Formula & Case & Method & Remark & Total electron-impact ionization cross section at 10 eV [Å²] & Total electron-impact ionization cross section at 12 eV [Å²] & Total electron-impact ionization cross section at 15 eV [Å²] & Total electron-impact ionization cross section at 20 eV [Å²] & Total electron-impact ionization cross section at 30 eV [Å²] & Total electron-impact ionization cross section at 50 eV [Å²] \\
\hline
gaseous GeBrI2 & name: bromodiiodogermyl radical & binary-encounter-Bethe (BEB) theory on G0W0 levels//ωB97X-D3(BJ) & not checked against measurements & 0.190 & 2.00 & 5.79 & 10.7 & 16.2 & 19.1 \\
gaseous GaH2(hmds) & name: (bis(trimethylsilyl)amido)dihydridogallium & binary-encounter-Bethe (BEB) theory on G0W0 levels//ωB97X-D3(BJ) & not checked against measurements & 0.119 & 1.11 & 4.57 & 12.4 & 23.0 & 30.9 \\
gaseous SiH2(NMe2)2 & name: bis(dimethylamino)silane & binary-encounter-Bethe (BEB) theory on G0W0 levels//ωB97X-D3(BJ) & not checked against measurements & 0.434 & 1.08 & 3.05 & 7.80 & 14.7 & 20.2 \\
gaseous WF3(OH) & name: trifluoro(hydroxo)tungsten & binary-encounter-Bethe (BEB) theory on G0W0 levels//ωB97X-D3(BJ) & not checked against measurements & 0.188 & 0.503 & 0.976 & 2.68 & 5.70 & 8.65 \\
gaseous SeMe(OtBu) & name: (tert-butoxo)(methyl)selenium & binary-encounter-Bethe (BEB) theory on Hartree-Fock orbitals with an ωB97M-V threshold & not checked against measurements & 0.485 & 1.07 & 2.54 & 6.50 & 12.5 & 17.6 \\
gaseous Sb(SiH3)2 & name: bis(silyl)antimony & binary-encounter-Bethe (BEB) theory on G0W0 levels//ωB97X-D3(BJ) & not checked against measurements & 0.452 & 1.70 & 4.25 & 8.20 & 12.8 & 15.0 \\
gaseous MoCl(OH) & name: chloro(hydroxo)molybdenum & binary-encounter-Bethe (BEB) theory on G0W0 levels//ωB97X-D3(BJ) & not checked against measurements & 0.290 & 0.911 & 2.68 & 5.30 & 8.55 & 11.0 \\
gaseous V(SMe)4 & name: tetrakis(methanethiolato)vanadium & binary-encounter-Bethe (BEB) theory on G0W0 levels//ωB97X-D3(BJ) & not checked against measurements & 0.771 & 3.33 & 7.62 & 15.4 & 25.7 & 32.8 \\
gaseous Ti(SH)3 & name: tris(sulfanyl)titanium & binary-encounter-Bethe (BEB) theory on G0W0 levels//ωB97X-D3(BJ) & not checked against measurements & 0.0603 & 1.30 & 3.95 & 8.05 & 13.1 & 16.3 \\
gaseous 1-C4H8 & name: 1-butene & binary-encounter-Bethe (BEB) theory on G0W0 levels//ωB97X-D3(BJ) & not checked against measurements & 0.0165 & 0.311 & 1.34 & 3.83 & 7.58 & 10.6 \\
gaseous GaCp & name: (cyclopentadienyl)gallium & binary-encounter-Bethe (BEB) theory on G0W0 levels//ωB97X-D3(BJ) & not checked against measurements & 0.597 & 1.73 & 3.57 & 6.87 & 11.4 & 15.0 \\
gaseous MoHCl & name: chlorohydridomolybdenum & binary-encounter-Bethe (BEB) theory on G0W0 levels//ωB97X-D3(BJ) & not checked against measurements & 0.265 & 0.985 & 2.89 & 5.44 & 8.33 & 10.2 \\